Simulation summary

| Formula | Symmetry | System | Theory | Remark | Result |
|---|---|---|---|---|---|
| Ge | Fd3̄m | ordered alloy with Ti on 1 of 16 Ge sites, Ge₁₅Ti (F4̄3m), uncharged cell, stretched in the [111] direction with all other strains free to relax | RPBE | not checked against measurements; earlier instabilities weren't tested | ideal tensile strength (first peak of the true stress) 9.94 GPa; engineering tensile strain at the peak stress 19.1 %; change in the ideal tensile strength from the pure host's -8.8 % |
| the Σ3 (111)[1-10] symmetric tilt grain boundary in bcc Mo | - | pulled along its normal at 0 K with the lateral lattice held, 30-site bicrystal 4.5 Å across at its narrowest with boundaries 14 Å apart, 450 eV cutoff | DFT (r2SCAN) | not checked against measurements; usually a few % past an instability | ideal tensile strength (the highest normal stress) 38.1 GPa |
| cubic W | Im3̄m | stretched along [100] with all other stress components relaxed to a constant 8 GPa hydrostatic pressure, stress and strain in excess of their hydrostatic values | DFT (PBEsol) | not checked against measurements | ideal tensile strength (first peak of the true stress) 31.6 GPa; engineering tensile strain at the peak stress 12.5 % |
| AlN | P63mc | ordered alloy with Ge on 1 of 8 Al sites, wurtzite structure, neutral Al7GeN8 cell of symmetry P3m1, in tension along [0001], other stresses relaxed | HSE06 on r²SCAN geometries | not checked against measurements; earlier instabilities weren't tested | ideal tensile strength (estimated at r2SCAN's peak strain) 30.5 GPa |